[DFT-HSE06] trigonal ordered Ga0.5In0.5AlO3 [#164]: theoretical band gap = 4.51 eV
[TASK] Hg3Ga3Te2SeI3 [P31m]: theoretical band gap = 1.77 eV
[DFT-HSE06] ScNbW4 [F-43m], on the lattice of ScZrW4: theoretical band gap = 0.00 eV
[DFT-r2SCAN] orthorhombic ordered In0.6Al0.4P0.8Sb0.2 [#44], with the lattice vectors of In3Al2P4As: theoretical band gap = 0.93 eV